CaTiO<sub>3</sub> (calcium titanate) (No. 99) | r2SCAN+D3(BJ)-ATM | E<sub>f</sub> -3.4 eV/atom [experimental value: CaTiO3 (Pnma): formation enthalpy = -1660.6 kJ/mol (298 K)]
AlLiK<sub>4</sub>F<sub>8</sub> (No. 12) | PET-MAD-S 1.6 (machine-learned potential) | E<sub>f</sub> -3.3 eV/atom